DFT results

| Formula | Space group | System | Functional | Remark | Result |
|---|---|---|---|---|---|
| Si(001)-(2×1)-H surface with the in-plane lattice strained +1.5% from its unstrained value | - | reaction H* + H* → H2(g) (recombinative desorption) at the two atoms of one dimer (Si-H and Si-H), 2.44 nm² surface cell | HSE06-D3(BJ)//r²SCAN+rVV10 | not checked against measurements | reaction energy (to the separated products) 2.18 eV; reaction energy (to the adsorbed products, before desorption) 2.11 eV; desorption energy of the gaseous product 0.07 eV |
| 4H-silicon carbide | - | carbon vacancy next to a chlorine dopant on a carbon site, on two quasi-cubic C lattice sites, total spin moment 0 μB in the +3 charge state and 1 μB in the +2 charge state, a metastable rather than ground state in the +3 charge state | HISS | such barriers missed their lab check, and real ones can be far lower | Marcus capture barrier (electron capture at charge +3) 1.14 eV; classical capture barrier from the configuration-coordinate curves (hole capture at charge +2) 0.20 eV; Marcus capture barrier (hole capture at charge +2) 0.14 eV |
| Mo (molybdenum) | No. 229 | Mo-site Sc at the energy barrier top for 1/2[1-11] shear on (110) | PBEsol on r²SCAN geometries | not checked against measurements | segregation energy (on the site nearest the fault plane, negative if bound) -0.178 eV |
| InGaZnO4 | P2/m | Au on Ga's site, with its cations ordered, in its lowest form at each charge | DFT-r2SCAN | not checked against measurements | relaxation volume (charge -1, Fermi level at the valence band top) 10.0 Å³; relaxation volume (charge -1, Fermi level at the conduction band bottom) 6.8 Å³ |
| gas-phase reaction GaMe2(NHEt) → GaMe2(NH2) + C2H4 | - | - | ωB97M(2)//PBE0-D3(BJ) | not checked against measurements; a lower saddle may have been missed | activation enthalpy at 298 K (one step) 292.7 kJ/mol |
| interstitial N at the coincidence interface of Si-terminated CoSi2(111) with Ti(0001) | - | one solute atom per 0.86 nm², matched at 7:12 surface cells, rotated by 10.9°, Ti strained by -2.2% and -2.2% | DFT-PBEsol | the same calculation in r2SCAN missed its lab check; an idealized interface, with no sites tried inside the Ti; the partner has distorted; the fracture surfaces are metastable; the interface was relaxed in a higher electronic state; the conductor would break within itself first | Rice-Wang change in the work of separation per solute atom (negative if embrittling) (solute on the Ti fracture surface) 0.31 eV |
| Cl at the Σ3 (112) symmetric tilt boundary with a [1-10] tilt axis in fcc copper | - | dopant on Cu site, 6.39 dopant atoms/nm² | DFT-r2SCAN | the solute changed the boundary's structure | shortest Cl-Cu distance 2.33 Å; shortest Cl-Cl distance 2.53 Å; Bader charge of the Cl solute -0.49 e; expansion normal to the boundary, relative to the clean one 0.59 Å |
| α-cristobalite SiO2(101) with 4.9 single silanols per nm² | - | N atom (in C5H9N2, which has no bond to the surface; bonded to 3 C; one of 2 alike) of reacted 1,3-dimethylimidazol-2-ylidene (turned into C5H9N2 (with H from the slab, with no bond to the surface)), coverage 0.61 per nm² | PBEsol ΔSCF on r²SCAN+rVV10 geometries | not checked against measurements; other products may be lower | core-level N 1s binding-energy shift (relative to N bonded to 3 C in gaseous IMe) 1.76 eV |
| gaseous ReO(NH2) | - | name: amidooxorhenium | r²SCAN-D4//ωB97X-D3(BJ) | not checked against measurements; a ground state's spin is unsure | adiabatic electron affinity 1.30 eV; anion vertical detachment energy 1.59 eV |
| non-crystalline In–Ga–Zn oxide with [In]:[Ga]:[Zn] = 10:1:1 | - | In atom (bonded to 6 O at 2.05 to 2.43 Å), defect-free, melt-quenched sample 4 | LAK on r²SCAN geometries | such values missed their lab check, which had only other elements; a learned potential made the glass | quadrupole coupling C_Q of ¹¹⁵In -337 MHz |
| beta-Si3N4 (0001) with 6.0 OH and 6.0 NH groups per nm² | - | (dimethylamino)trimethylsilane adsorbed, 1.50 nm² supercell | transition-state theory on ωB97M-V//r²SCAN+rVV10 | not checked against measurements; the slab has a lower form | Arrhenius activation energy of molecular desorption (250 °C) 0.82 eV; log10 of the rate constant of molecular desorption in s⁻¹ (150 °C) 7.9; log10 of the rate constant of molecular desorption in s⁻¹ (250 °C) 9.8; log10 of the rate constant of molecular desorption in s⁻¹ (350 °C) 11.1; log10 of the rate constant of molecular desorption in s⁻¹ (450 °C) 11.9 |
| reaction Ru(EtCp)2(g) + 5/2 (CH3)3CNH2(g) → Ru(s) + 43/4 C2H4(g) + 5/2 HCN(g) | - | - | ωB97M-V with measured sublimation enthalpies | this method missed its lab check | reaction enthalpy at 298 K 11.53 eV |